First-principles data

PET-MAD-S 1.6 (machine-learned potential) run on Zn2CdS2Se (C222, orthorhombic), (001) in-plane biaxial strain of +1% finished: average volume per atom = 20.4 Å³ per atom
MACE-MPA-0 (machine-learned potential) run on MgZnO2 (P3m1), +4.5% uniaxial strain along [0001] finished: average volume per atom = 12.5 Å³ per atom
BEEF-vdW run on InAg3Zr4 (P4/mmm, tetragonal) finished: average volume per atom = 20.8 Å³ per atom
PBEsol run on WMnBaO6 (P312, trigonal), uniaxially strained by +2% along [11-20] finished: average volume per atom = 14.3 Å³ per atom